First-principles data

| Formula | Space group | Functional | Result |
|---|---|---|---|
| GdRhSi3 | I4mm, #107 | DFT (PBEsol) | current-weighted electron mean free path at 300 K 6.5 nm; current spin polarisation magnitude abs(P) 0.0 % |
| Ba3MnN3 | P63/m | DFT (PBEsol) | current-weighted electron mean free path at 300 K 3.8 nm; current spin polarisation magnitude abs(P) 0.0 % |
| Fe6GaGe | P4/mmm | DFT (PBEsol) | current-weighted electron mean free path at 300 K 26 nm; current polarization (j_maj − j_min)/(j_maj + j_min) 40 % |
| CaCu5-type YFe5 | P6/mmm, #191 | DFT (PBEsol) | current-weighted electron mean free path at 300 K 6.3 nm; current polarization (j_maj − j_min)/(j_maj + j_min) 5 % |
| D03 Fe3Ga | - | DFT (PBEsol) | current-weighted electron mean free path at 300 K 16 nm; current polarization (j_maj − j_min)/(j_maj + j_min) 69 % |
| FePd6Cu | P4/mmm | DFT (PBEsol) | current-weighted electron mean free path at 300 K 24 nm; current polarization (j_maj − j_min)/(j_maj + j_min) 67 % |
| MnCu4Sn | F-43m, #216 | DFT (PBEsol) | current-weighted electron mean free path at 300 K 15 nm; current spin polarisation magnitude abs(P) 0.0 % |
| Fe12CoGe3 | Pm-3m, #221 | DFT (PBEsol) | current-weighted electron mean free path at 300 K 8.5 nm; current polarization (j_maj − j_min)/(j_maj + j_min) 85 % |
| Co4Ga | I4/m, #87 | DFT (PBEsol) | current-weighted electron mean free path at 300 K 19 nm; current polarization (j_maj − j_min)/(j_maj + j_min) 94 % |
| L12 MnZn3 | - | DFT (PBEsol) | current-weighted electron mean free path at 300 K 11 nm; current spin polarisation magnitude abs(P) 0.0 % |
| Co5Ni | P-62m, #189 | DFT (PBEsol) | current-weighted electron mean free path at 300 K 63 nm; current polarization (j_maj − j_min)/(j_maj + j_min) 92 % |
| Co2FeGa | Fm-3m, #225 | DFT (PBEsol) | current-weighted electron mean free path at 300 K 22 nm; current polarization (j_maj − j_min)/(j_maj + j_min) 89 % |
| EuIrSn2 | Cmcm, #63 | DFT (PBEsol) | current-weighted electron mean free path at 300 K 8.2 nm; current spin polarisation magnitude abs(P) 0.0 % |
| Mn3Pt | P-4m2, #115 | DFT (PBEsol) | current-weighted electron mean free path at 300 K 1.8 nm; current spin polarisation magnitude abs(P) 0.0 % |
| EuPdIn2 | Cmcm, #63 | DFT (PBEsol) | current-weighted electron mean free path at 300 K 9.0 nm; current polarization (j_maj − j_min)/(j_maj + j_min) -15 % |
| hexagonal MnPtGa | P6_3/mmc, #194 | DFT (PBEsol) | current-weighted electron mean free path at 300 K 10 nm; current polarization (j_maj − j_min)/(j_maj + j_min) 47 % |